Simulation summary

At the PBE level, Pt5NiSi3 (space group Amm2) shows a near-Fermi-level density of states (DOS, window half-width ≈ 0.2 eV) of 0.221 states/eV per atom.
According to PBE, C₃Ge₅ (space group P-43m, #215) has an isotropic shear modulus μ (Hill approximation) of 92.95 GPa, a VRH Young's modulus of 223.2 GPa, a highest Γ-point phonon frequency of the simulation cell of 590.2 cm^-1, a mixing energy relative to C and Ge in the Fd-3m structure of 602.8 meV atom⁻¹, a VRH Poisson's ratio of 0.201 and a Vickers hardness H_V from an empirical formula of 14.04 GPa.
According to MACE-MPA-0 (machine-learned potential), a neutral zirconium-on-titanium antisite defect in C₂TiZr (space group P4/mmm, #123) (32-atom cell, from the pure elements) has a defect formation enthalpy ΔH_f of -0.3 eV.
At the PBEsol level, a neutral vacant barium site (8-fold site) in Ba₃S₅Sn (space group I4/mcm, #140) (36-atom cell) (remark: doubtful: the moment doesn't fit the electron count, so bands are partly filled on this k-mesh) shows a total magnetic moment per cell of 1.749 μ_B and a largest local magnetic moment (spin contribution) of 0.228 μ_B.
According to PBE, As₃In₄Sb (space group P-43m, #215) (remark: doubtful) has a highest Γ-point phonon frequency of the simulation cell of 190.3 cm^-1.
According to PBE, a neutral calcium-on-sodium antisite defect in CaNa₃Se₄Y (space group P-43m, #215) (36-atom cell, from the pure elements) has a defect formation enthalpy ΔH_f of 0.1 eV.
According to PBE, β-AlNi (remark: doubtful: it includes the strain energy of another functional's geometry) has a ΔE_f of -0.6 eV per atom. Experimentally, it has a formation enthalpy of -118 kJ/mol.
At the PBEsol level, the (100) surface plane of FeMnNi (space group I4mm, #107) (3.6 Å film) shows an E_vac − E_F of 4.3 eV.